DFT results

NiSe$_{6}$IBr (P1) / LDA / energy relative to the composition-weighted average of NiSe$_{6}$Br$_{2}$ and NiSe$_{6}$I$_{2}$ in their P-1 forms 1.989 meV/atom